| Compound | Symmetry | Method | Result |
|---|---|---|---|
| tetragonal Ca₂Ge₂OSc₂ | No. 139 | r2SCAN | shear elastic modulus 55.0 GPa; Young's modulus 132 GPa; Poisson's coefficient ν 0.20; mass per unit volume 3.82 g cm⁻³; incompressibility K 72.3 GPa; universal anisotropy 0.29 |
| cubic AlGa₇P₈ | No. 216 | GW (G0W0 from r2SCAN) | quasi-particle pole strength at the valence band top 0.78; Z_CBM 0.80; calculated E_gap with SO coupling 2.38 eV |
| tetragonal FMnO | No. 92 | r2SCAN+U | elastic stiffness constant C11 202 GPa; elastic stiffness constant C12 151 GPa; elastic stiffness constant C13 137 GPa; elastic stiffness constant C33 281 GPa; elastic stiffness constant C44 82.5 GPa; elastic stiffness constant C66 138 GPa |
| trigonal Ba₃InO₉Ti₂ | No. 164 | r2SCAN | Curie temp. 138 K; mean-field ordering temperature 210 K; θCW 210 K; magnon bandwidth 547 meV |